{"compound": "C24H20Mn3N10O10", "space_group": "P-1", "method": "r2SCAN+rVV10", "number of electrons in occupied 3d states per Mn atom": 5.2, "manganese 3d band centre (filled states only, valence band top at zero) [eV]": -1.91, "number of electrons in occupied 2p states per C atom": 2.4, "carbon 2p band centre (filled states only, valence band top at zero) [eV]": -6.22, "number of electrons in occupied 2p states per O atom": 4.8, "oxygen 2p band centre (filled states only, valence band top at zero) [eV]": -5.09}
{"compound": "rubidium indium molybdate", "space_group": "P-3m1", "method": "r²SCAN", "electron effective mass m* [mₑ]": 4.70}
{"compound": "Li4In3RhO8", "space_group": "R-3m", "method": "r²SCAN", "m*_DOS (electrons) [mₑ]": 2.7, "effective density of states in the conduction band at 300 K [per cm³]": 1.1e+20, "energy difference between the first and second conduction bands [eV]": 0.71, "effective mass of holes [mₑ]": 11, "hole density-of-states effective mass [mₑ]": 18, "effective density of states at the valence band edge at 300 K [per cm³]": 1.8e+21}
{"compound": "C15H10ClFO", "space_group": "P-1", "method": "r2SCAN+rVV10", "Cl NQCC (absolute value) [MHz]": 68.3, "highest Cl NQR frequency [MHz]": 34.3, "electric field gradient Vzz at F [×10²¹ V/m²]": 27.0, "electric field gradient asymmetry η at the fluorine nucleus": 0.21}